Crystal & Symmetry & System & Theory & Result \\
\hline
BeZn$_{2}$S$_{3}$ & Imm2 & under 6 GPa pressure & r²SCAN+D3(BJ)-ATM & lowest optical phonon at the zone centre (negative if imaginary) 89.88 cm⁻¹; mean electronic relative permittivity 5.373; long-wavelength refractive index (mean over directions) 2.318 \\
Cu2NiIn & P4/mmm & - & MACE-MPA-0 (machine-learned potential) & lowest optical phonon at the zone centre (negative if imaginary) 100.3 cm⁻¹ \\